First-principles data

DFT-r2SCAN run on Ge₂Sb₂SeSTe₃ (#8), pressurized to 8 GPa finished: largest S–ligand distance in the first coordination shell = 2.567 Å, dilatation ΔV/V = -17.09 %
GW (G₀W₀@PBE) run on aluminium nitride (AlN) finished: calculated minimum vertical band gap = 5.461 eV [lab value: band gap 6.2 eV (adamantine, 300 K)]
DFT (LDA) run on AlBN₂ (#25) finished: CBM effective mass = 0.51 m_0
AM05 run on FeTaO₂Se₂ (#10), +1.5% strain applied along the [001] axis finished: total magnetic moment per atom = 0.00 μ_B/atom